Simulation summary

Crystal & Symmetry & System & Theory & Remark & Substitution energy E$_{sub}$ [eV] \\
\hline
cubic double perovskite strontium aluminum tantalate & - & In$_\text{Al}$ center, substitution level 1/4 & PET-OMat-S (machine-learned potential) & - & 4.7 \\
MoSi2-type AlAu$_2$ & - & As$_\text{Al}$ center, substitution level 1/9 & vdW-DF3-opt1 & - & 1.7 \\
1T-platinum ditelluride & - & Co$_\text{Pt}$ center, substitution level 1/9 & PBEsol & doubtful: it relaxed to a cell whose proportions differ from the given one's by over 8% & 0.4 \\
Zn$_4$Mg$_3$O$_7$ & Imm2, no. 44 & La$_\text{Mg}$ center (site 2 of 2), substitution level 1/6 & r²SCAN+SOC & doubtful: it includes the strain energy of another functional's geometry & 0.3 \\
Al$_3$In$_2$Sc$_3$N$_8$ & P2/m, no. 10 & Sn$_\text{Al}$ center (site 1 of 2), substitution level 1/6 & r2SCAN & - & 4.6 \\
BiAgYb & P6$_3$mc, no. 186 & In$_\text{Bi}$ center, substitution level 1/12 & r2SCAN & - & 0.2 \\
CuAg$_2$SbSe$_4$ & I$\bar{4}$2m, no. 121 & Li$_\text{Ag}$ center, substitution level 1/8 & AM05 & doubtful: it includes the strain energy of another functional's geometry & -1.7 \\
NiCaO$_3$ & R$\bar{3}$c, no. 167 & Na$_\text{Ca}$ center, substitution level 1/8 & r2SCAN & - & 5.2 \\
ZnCdMgSe$_3$ & Imm2, no. 44 & Ga$_\text{Zn}$ center, substitution level 1/5 & HSE06 & doubtful: it includes the strain energy of another functional's geometry & 1.6 \\
Ta2W & C2/m & Mo substituting for W, 1 in 12 & HSE06 & - & -0.2 \\
Cr4Fe5 & I4/mmm & V substituting for Cr, 1 in 12 & SOGGA11 & doubtful: it includes the strain energy of another functional's geometry & -0.8 \\
SnCs$_2$Sb$_2$ & C2/c, no. 15 & Si$_\text{Sb}$ center, substitution level 1/12 & MACE-MPA-0 (machine-learned potential) & - & 1.4 \\
KNbO3 & Fd-3m & Cs substituting for K, 1 in 8 & r2SCAN & - & 0.5 \\
CuBSe2 & Pna21 & Te substituting for Se (site 1 of 2), 1 in 16 & r2SCAN & - & 0.8 \\
AuRb$_2$Cl & R$\bar{3}$m, no. 166 & Se$_\text{Cl}$ center, substitution level 1/7 & LDA & - & 3.6 \\
Co$_{12}$Mo$_2$WTi & P$\bar{6}$m2, no. 187 & Re$_\text{Mo}$ center, substitution level 1/6 & LDA & doubtful: it includes the strain energy of another functional's geometry & 0.0 \\